cubic GaP, V_{P}–Zn_{Ga}, charge +1, spin 1/2, about C3v symmetry, nucleus: P with 4 Ga at 2.32 to 2.39 Å, 2.32 Å from the atom with the most spin, mean of 3 alike
functional: HSE06
remark: this charge is never the stable one
net spin on the atom (in its Voronoi cell): 0.023 electrons
net s spin on the atom (in its PAW sphere): 0.001 electrons
net p spin on the atom (in its PAW sphere): 0.009 electrons
net d spin on the atom (in its PAW sphere): 0.002 electrons

Si2N2O (Cmc21), B on Si's site next to O on N's site, charge -1, spin 1/2, about C1 symmetry, nucleus: Si with 1 O at 1.65 Å and 3 N at 1.69 to 1.75 Å, 3.07 Å from the atom with the most spin
functional: HSE06
remark: this charge is never the stable one
net spin on the atom (in its Voronoi cell): 0.038 electrons
net s spin on the atom (in its PAW sphere): 0.019 electrons
net p spin on the atom (in its PAW sphere): 0.018 electrons
net d spin on the atom (in its PAW sphere): 0.001 electrons

4H-SiC, Be_{Si}–As_{Si}, 4H polytype, charge 0, spin 1/2, on the hexagonal site of Si and the quasi-cubic site of Si, about C1 symmetry, nucleus: Si with 4 C at 1.86 to 1.90 Å, 1.86 Å from the atom with the most spin, the 3rd highest in isotropic coupling's size of 3 such
functional: HSE06
net spin on the atom (in its Voronoi cell): 0.004 electrons
net s spin on the atom (in its PAW sphere): -0.003 electrons
net p spin on the atom (in its PAW sphere): -0.007 electrons
net d spin on the atom (in its PAW sphere): 0.009 electrons

baddeleyite (ZrO2), H_{i}–Al_{Zr}, charge -1, spin 1/2, about C1 symmetry, nucleus: Zr with 7 O at 2.08 to 2.25 Å, 3.31 Å from the atom with the most spin
functional: DD-PBE0 on HSE06 geometries
remark: this charge is never the stable one
net spin on the atom (in its Voronoi cell): 0.123 electrons

baddeleyite-type HfO2, Ti_{Hf}–Ca_{Hf}, charge -1, spin 1/2, about C1 symmetry, nucleus: Hf with 7 O at 2.04 to 2.21 Å, 2.17 Å from the atom with the most spin
functional: PBEsol on HSE06 geometries
remark: this charge is never the stable one
net spin on the atom (in its Voronoi cell): -0.004 electrons

diamond cubic Si, V_{Si}–Bi_{Si}, charge +1, spin 1, about Cs symmetry, nucleus: Si with 3 Si at 2.34 to 2.36 Å and 1 Bi at 2.74 Å, 4.5 Å from the atom with the most spin, mean of 2 alike
functional: r2SCAN on HSE06 geometries
remark: the ground state is unsure
net spin on the atom (in its Voronoi cell): 0.121 electrons

zinc-blende SiGe (F-43m), Ag on Si's site, an ordered alloy, charge +1, spin 1, about Cs symmetry, nucleus: Ag with 4 Ge at 2.52 to 2.58 Å, part of the defect, 2.52 Å from the atom with the most spin
functional: HSE06
net spin on the atom (in its Voronoi cell): 0.282 electrons
net s spin on the atom (in its PAW sphere): -0.003 electrons
net p spin on the atom (in its PAW sphere): 0.047 electrons
net d spin on the atom (in its PAW sphere): 0.047 electrons

zinc-blende GaAs (F-43m), Ga_{As}–C_{As}, charge 0, spin 1/2, about Cs symmetry, nucleus: Ga with 1 Ga at 2.38 Å and 3 As at 2.45 to 2.47 Å, 2.38 Å from the atom with the most spin
functional: HSE06
remark: probably depends on the cell's size
net spin on the atom (in its Voronoi cell): -0.002 electrons
net s spin on the atom (in its PAW sphere): -0.005 electrons
net p spin on the atom (in its PAW sphere): -0.007 electrons
net d spin on the atom (in its PAW sphere): 0.006 electrons

tetragonal ZrSiO4 (I4_1/amd), N_{O}–F_{O}, charge -1, spin 1/2, about Cs symmetry, nucleus: Zr with 7 O at 2.15 to 2.32 Å and 1 F at 2.26 Å, with the most spin
functional: r2SCAN on HSE06 geometries
remark: this charge is never the stable one
net spin on the atom (in its Voronoi cell): 0.643 electrons

HfZrO4 (Pc), Si_{Hf}–N_{O}, polar orthorhombic phase, Hf and Zr in alternate (001) planes, charge +2, spin 1/2, on the O site with 2 Hf and 2 Zr at a mean 2.19 Å, about C1 symmetry, nucleus: Si with 3 O at 1.64 to 1.66 Å and 1 N at 1.81 Å, part of the defect, 1.81 Å from the atom with the most spin
functional: DD-PBE0 on HSE06 geometries
net spin on the atom (in its Voronoi cell): -0.001 electrons

beta-Si3N4, point defect Tc_{Si}, charge -2, spin 1/2, about C1 symmetry, nucleus: Si with 4 N at 1.65 to 1.76 Å, 3.03 Å from the atom with the most spin
functional: HSE06
net spin on the atom (in its Voronoi cell): 0.015 electrons
net s spin on the atom (in its PAW sphere): 0.004 electrons
net p spin on the atom (in its PAW sphere): 0.003 electrons
net d spin on the atom (in its PAW sphere): 0.003 electrons

C-type Y2O3, Zr_{Y}–F_{O}, charge +1, spin 1/2, on the Y site with 6 O at a mean 2.28 Å, about C1 symmetry, nucleus: Zr with 5 O at 2.06 to 2.25 Å, part of the defect and with the most spin
functional: HSE06
net spin on the atom (in its Voronoi cell): 0.468 electrons
net s spin on the atom (in its PAW sphere): 0.057 electrons
net p spin on the atom (in its PAW sphere): 0.001 electrons
net d spin on the atom (in its PAW sphere): 0.246 electrons
net f spin on the atom (in its PAW sphere): 0.001 electrons

tetragonal rutile SnO2, Ga_{Sn}–Al_{Sn}, charge -1, spin 1/2, about Cs symmetry, nucleus: Sn with 6 O at 2.06 to 2.10 Å, 3.69 Å from the atom with the most spin
functional: DD-PBE0 on HSE06 geometries
net spin on the atom (in its Voronoi cell): 0.000 electrons

cubic diamond (C), Mn substitutional, charge 0, spin 1/2, about D2d symmetry, nucleus: C with 4 C at 1.54 to 1.55 Å, 2.96 Å from the atom with the most spin, mean of 4 alike
functional: r2SCAN on HSE06 geometries
net spin on the atom (in its Voronoi cell): -0.001 electrons

β-Ga2O3, Zn_{Ga}–In_{Ga}, charge 0, spin 1/2, on the Ga site with 4 O at a mean 1.84 Å and the Ga site with 6 O at a mean 2.00 Å, about Cs symmetry, nucleus: Ga with 4 O at 1.83 to 1.87 Å, 4.44 Å from the atom with the most spin, mean of 2 alike
functional: DD-PBE0 on HSE06 geometries
net spin on the atom (in its Voronoi cell): 0.001 electrons

hexagonal La2O3 (P-3m1), N on O's site next to interstitial H, charge +1, spin 1/2, on the O site with 6 La at a mean 2.73 Å, about C1 symmetry, nucleus: La with 6 O at 2.28 to 2.69 Å, 1 H at 2.52 Å and 1 N at 2.91 Å, 2.91 Å from the atom with the most spin
functional: r2SCAN on HSE06 geometries
remark: this charge is never the stable one
net spin on the atom (in its Voronoi cell): 0.005 electrons